{"compound": "monoclinic HfO2", "space_group": "P21/c", "system": "Br on O's site, on the O site with 3 Hf neighbours at a mean 2.08 Å, net spin 1 μB at charge +4 and 0 μB at charge +3", "method": "HISS", "remark": "it has rearranged away from the named sites; one charge is never the lowest (negative U); such values missed their lab check", "vertical luminescence energy for conduction-band electron capture, initial defect charge +4 [eV]": 4.69}
{"compound": "β-Si₃N₄", "system": "nitrogen self-interstitial, spin state with total moment 0 μB for defect charge +1 and 1 μB for defect charge 0", "method": "HSE06", "remark": "such energies were too low in their lab check", "vertical luminescence energy for conduction-band electron capture, initial defect charge +1 [eV]": 3.48, "optical ionization energy (vertical) for electron detrapping from charge 0 [eV]": 5.61, "Eem^vert (h⁺ capture, initial q = 0) [eV]": 0.16, "vertical valence-band-to-defect transition energy, initial charge +1 [eV]": 2.29}
{"compound": "wurtzite GaN", "system": "interstitial silver atom, spin state with total moment 1 μB for defect charge +2 and 0 μB for defect charge +1", "method": "HISS", "remark": "such values missed their lab check", "vertical luminescence energy for conduction-band electron capture, initial defect charge +2 [eV]": 2.88, "optical ionization energy (vertical) for electron detrapping from charge +1 [eV]": 4.04, "vertical valence-band-to-defect transition energy, initial charge +2 [eV]": 1.18}
{"compound": "diamond cubic Si", "system": "interstitial nitrogen atom complexed with a substitutional antimony atom, spin state with total moment 0 μB for defect charge +2 and 1 μB for defect charge +1", "method": "r2SCAN", "remark": "one charge would lose its carrier to a band; such energies were too low in their lab check", "vertical luminescence energy for conduction-band electron capture, initial defect charge +2 [eV]": 0.75}
{"compound": "α-quartz SiO₂", "space_group": "P3₂21", "system": "oxygen-site tellurium, spin state with total moment 1 μB for defect charge +3 and 2 μB for defect charge +2", "method": "HSE06", "remark": "it has rearranged away from the named sites; an unsure charge correction; such energies were too low in their lab check", "vertical luminescence energy for conduction-band electron capture, initial defect charge +3 [eV]": 4.86, "vertical valence-band-to-defect transition energy, initial charge +3 [eV]": 2.96}